Computed values

compound & symmetry & method & result & experiment \\
\hline
Bi2MgO6 (bismuth magnesium oxide) & P-31m, no. 162 & HSE06 & calculated minimum direct energy gap 1.84 eV; calculated band gap with SOC 1.88 eV & Bi2MgO6 (P42/mnm): optical gap = 1.8 eV (diffuse reflectance); Bi2MgO6 (phase not stated): band gap = 1.8 eV (approximate, n-type conductor) \\
Ca3FeO4 (calcium iron oxide) & Cm, no. 8 & r2SCAN & enthalpy of formation -2.68 eV/atom & - \\
Ag3Al2V3O12 (silver aluminum vanadium oxide) & Ia-3d, no. 230 & r2SCAN+rVV10 & magnetization M 0.00 Bohr magnetons per atom & - \\
Ag2BiCuAl4O12 & Pmmm, no. 47 & r2SCAN & mass per unit volume 6.78 g/cc; energy relative to competing phases 46 meV per atom; crystal binding energy relative to isolated atoms 4.93 eV/atom & - \\